Simulation summary

polar orthorhombic Hf0.5Zr0.5O2(111) thin film (space group Pca2_1) with platinum (111) top and bottom electrodes shorted together, 6 cation planes thick, ordered alloy, fcc Pt strained to fit the film, abrupt single-domain model, polarization counted from cubic fluorite, with Al in place of all the outermost cations and 1/2 O removed for each outermost cation at its top interface, polarized toward the top interface, at the interface that the polarization points away from | r2SCAN+rVV10 (remark: not checked against measurements; an electrode reconstructed) | areal density of contacts between oxygen in the film and platinum in the electrode: 6.6 per nm² | smallest interatomic separation between film-side O and electrode-side Pt: 2.01 angstrom | interatomic distance averaged over O(film)···Pt(electrode) contacts: 2.11 angstrom | areal density of contacts between hafnium in the film and platinum in the electrode: 13.3 per nm² | smallest interatomic separation between film-side Hf and electrode-side Pt: 3.06 angstrom | interatomic distance averaged over Hf(film)···Pt(electrode) contacts: 3.46 angstrom